Calculated properties

When WNiP2 (P6_3/mmc, hexagonal) is calculated with r2SCAN meta-GGA, the mean on site force constant (W) is 317 N/m, the mean on site force constant (Ni) is 133 N/m and the mean on site force constant (P) is 231 N/m.